DFT results

La₅Pb₃ [P6₃/mcm, hexagonal], (101̄0)-oriented surface
functional: DFT (LDA)
surface energy per unit area: 0.90 J/m2

Pd₄AlSi [Pmc2₁, orthorhombic], slab: large
functional: DFT-r2SCAN
r2SCAN adsorption energy of H relative to that of S: 1.06 eV